formula, case, functional, remark, log10 k_fwd (k_fwd in s⁻¹) at 250 °C
clean TiN(100), "reaction C2H5S* → C2H5* + S* at a full inhibitor layer of diethyl disulfide (bound by Et2S2 → 2 C2H5S*; 2.8 per nm²), 1.78 nm² cell", transition-state theory on optB88-vdW//r2SCAN+rVV10, r2SCAN+rVV10 missed its lab check on layers' densities and losses; a lower path may exist; with estimated vibrations, -4.4
surface-hydroxylated (-111)-oriented monoclinic HfO2 carrying 2.3 terminally bound and 2.3 bridged OH per nm², "reaction C4H9S* → C4H8 + S* + H* at a full inhibitor layer of butanethiol (bound by BuSH + OH* → C4H9S* + H2O; 3.8 per nm²), 1.31 nm² cell", transition-state theory on ωB97M-V//r2SCAN+rVV10, r2SCAN+rVV10 missed its lab check on layers' densities and losses; with estimated vibrations, -15.5
clean TiC(100), "reaction C4H9S* → C4H9* + S* at a full inhibitor layer of butanethiol (bound by BuSH → C4H9S* + H*; 2.5 per nm²), 1.21 nm² cell", transition-state theory on optB88-vdW//r2SCAN+rVV10, r2SCAN+rVV10 missed its lab check on layers' densities and losses; with estimated vibrations, 9.4
clean Ru(0001), "reaction C8H18O3P* → C8H17* + HO3P* at a full inhibitor layer of octylphosphonic acid (bound by OctPO3H2 → PC8H18O3* + ½ H2; 5.7 per nm²), 1.57 nm² cell", transition-state theory on rev-vdW-DF2//r2SCAN+rVV10, r2SCAN+rVV10 missed its lab check on layers' densities and losses; with estimated vibrations, -14.2
clean Mo(110), "reaction CH3O3S* → CH3* + O3S* at a full inhibitor layer of methanesulfonic acid (bound by MeSO3H → CH3SO3* + ½ H2; 5.9 per nm²), 1.54 nm² cell", transition-state theory on optB88-vdW//r2SCAN+rVV10, "r2SCAN+rVV10 missed its lab check on layers' densities and losses; from a constrained structure, not a true saddle; its electronic state is in doubt; other bonds change too; the path was followed in a higher electronic state; the saddle may be that of another motion; with estimated vibrations", 1.7